Calculated properties

[TASK on r²SCAN geometries] SiGe (F-43m) with Pb replacing 1.56% of the Si atoms (3.7×10²⁰ cm⁻³), periodically doped ordered alloy, neutral impurities, r2SCAN cell parameters from before doping, excluding SOC (remark: not checked against measurements): conduction electron group velocity as a fraction of the undoped band's at the filling level for one electron per dopant atom, corrected for folding by the dopant superlattice = 0.99, unfolded conduction band (CB) weight at the Fermi level for an electron density equal to the dopant density = 97 %, Pb character of the conduction band at the Fermi level corresponding to one electron per dopant = 1.0 %, projection of the pristine host conduction band onto the atom the dopant replaces, at the Fermi energy assuming one electron per dopant = 0.7 %
[LAK on r²SCAN geometries] CdTe (F-43m) with Li replacing 3.12% of the Cd atoms (4.5×10²⁰ cm⁻³), neutral dopants in a periodic supercell, lattice constants fixed at the undoped r2SCAN+rVV10 values, without SOC (remark: not checked against measurements): band velocity renormalization v/v_undoped at the Fermi surface (corrected for Brillouin-zone folding) = 0.97, band-unfolding weight on the Fermi surface = 98 %, Li contribution to the band at the Fermi level = 0.2 %, site-projected band weight at the Fermi surface (replaced atom, before doping) = 0.5 %